According to DFT-LDA, BiP6 in C2/m has a mean atomic volume of 18.2 Å3/atom.